According to DFT-LDA, PdNiSn$_2$ (P4mm) ((001)-plane biaxial strain: +4.5%, cell clamped out of plane) has a density of states N(E) averaged over approximately E$_F$ ± 0.2 eV of 0.487 states/eV per atom and a Fermi velocity averaged over the Fermi surface of 5.085 10⁵ m/s.
According to OFR2, Pb2IrO4 (I4/mmm) has a density of states N(E) averaged over approximately E$_F$ ± 0.2 eV of 0.527 states/eV per atom.
At the rev-vdW-DF2 level, TiNi2Si6 (P-3m1) (-3% biaxial strain in the (0001) plane, other dimensions held) shows a density of states N(E) averaged over approximately E$_F$ ± 0.2 eV of 0.357 states/eV per atom.
According to LAK, Pt7Ge (Fm-3m) has a density of states N(E) averaged over approximately E$_F$ ± 0.2 eV of 1.046 states/eV per atom.
At the r2SCAN meta-GGA level, Ba$_2$Pt (R-3m) shows a density of states N(E) averaged over approximately E$_F$ ± 0.2 eV of 0.520 states/eV per atom and a Fermi velocity averaged over the Fermi surface of 4.602 10⁵ m/s.
According to DFT (PBEsol), DyNiAl$_2$ (Cmcm) has a density of states N(E) averaged over approximately E$_F$ ± 0.2 eV of 2.174 states/eV per atom, an electron spin polarization in an energy window around E$_F$ of -75.78 % and a largest on-site spin moment of 4.749 Bohr magnetons.
According to SOGGA, HgMnSeTe (P3m1) has a density of states N(E) averaged over approximately E$_F$ ± 0.2 eV of 0.201 states/eV per atom, an electron spin polarization in an energy window around E$_F$ of -58.60 % and a largest on-site spin moment of 4.321 Bohr magnetons.
According to r2SCAN+rVV10, TiMo$_2$S$_2$Se$_4$ (P3m1) ([1-100] axis strained uniaxially by -3%) has a density of states N(E) averaged over approximately E$_F$ ± 0.2 eV of 0.227 states/eV per atom.
At the PBEsol+SOC level, FeCoPt (P6$_3$/mmc) (at 3 GPa) shows a density of states N(E) averaged over approximately E$_F$ ± 0.2 eV of 0.548 states/eV per atom, a largest on-site spin moment of 2.748 Bohr magnetons and a magnitude of the largest atomic orbital magnetic moment of 0.093 Bohr magnetons.
At the WC level, YNiMn (Pmma) shows a density of states N(E) averaged over approximately E$_F$ ± 0.2 eV of 1.227 states/eV per atom.
According to r2SCAN meta-GGA, Fe$_3$Cu (Pm-3m) (remark: doubtful: this method may have relaxed the cell to another structure than the given one) has a density of states N(E) averaged over approximately E$_F$ ± 0.2 eV of 0.943 states/eV per atom, a Fermi velocity averaged over the Fermi surface of 2.651 10⁵ m/s, an electron spin polarization in an energy window around E$_F$ of -69.29 %, an elastic stiffness coefficient c$_{11}$ of 129.1 GPa, an elastic stiffness coefficient c$_{12}$ of 207.8 GPa and an elastic stiffness coefficient c$_{13}$ of 144.7 GPa.
At the WC level, SrCa$_3$Rh$_2$Ag$_2$N$_2$ (Fmmm) shows a density of states N(E) averaged over approximately E$_F$ ± 0.2 eV of 0.406 states/eV per atom.
According to AM05, CaAgAs (P-6m2) has a density of states N(E) averaged over approximately E$_F$ ± 0.2 eV of 0.254 states/eV per atom and a Fermi velocity averaged over the Fermi surface of 4.115 10⁵ m/s.
At the DFT (PBEsol) level, CaAu$_4$In$_2$ (I4/mmm) ((100)-plane biaxial strain: -3%, cell clamped out of plane) shows a density of states N(E) averaged over approximately E$_F$ ± 0.2 eV of 0.297 states/eV per atom, a strain energy per atom of 26.73 meV/atom and a mean in-plane stress σ$_∥$ (positive = tensile) of -7.666 GPa.
At the HSE06 hybrid DFT level, Sc$_2$RuPd (Fm-3m) (in the Sc$_2$RuNi lattice) shows a density of states N(E) averaged over approximately E$_F$ ± 0.2 eV of 0.231 states/eV per atom and a Fermi velocity averaged over the Fermi surface of 6.956 10⁵ m/s.
According to r2SCAN meta-GGA, IrNi6Au (P4/mmm) has a density of states N(E) averaged over approximately E$_F$ ± 0.2 eV of 1.088 states/eV per atom, an electron spin polarization in an energy window around E$_F$ of -64.63 % and a largest on-site spin moment of 0.927 Bohr magnetons.